Simulation summary

Crystal & Space group & System & Functional & Remark & Result \\
\hline
Ca-Ir-In compound CaIr2In7 & I4/mmm & (100)-oriented surface, d_slab = 9.1 Å & optB88-vdW & - & N(E) within ~0.2 eV of EF 0.563 states/eV per atom \\
ZrReS4 (zirconium rhenium sulfide) & C2/m & free-standing 2D crystal, 2-layer slab & rVV10 & - & vacuum work function 5.87 eV \\
Zr4Au4Al3Ga & P-43m & - & r2SCAN & - & volume 20.7 Å³ per atom \\
Ti-Co compound Ti5Co2 & P-1 & Sc at the Ti position (ScTi) (12-fold site), 1 of 20 replaced & PBEsol & - & N(E) within ~0.4 eV of EF 1.073 states/eV per atom \\
La-Au-Zn-Al compound La2AuZn4Al3 & P-4m2 & neutral antisite Au on the Zn sublattice (AuZn) (site 1 of 3), 30-site supercell, all Δμ = 0 relative to the elemental phases & HSE06 & doubtful: it includes the strain energy of another functional's geometry & E_f -0.71 eV \\
Ba3Al2Ge4 (barium aluminum germanide) & C2/m & (010)-oriented surface, d_slab = 6.5 Å & PBEsol & - & vacuum work function 3.23 eV \\
PbCd3S3Se & Cm & - & PBEsol & - & cell parameter a 28.56 Å; lattice constant b 4.245 Å; cell parameter along the c axis 7.512 Å \\
HfZrSn2S8 (hafnium zirconium tin sulfide) & P2/m & - & r²SCAN+D3(BJ) & - & hole effective mass mh* harmonically averaged over directions 0.661 mₑ; median optical excitation energy 5.233 eV \\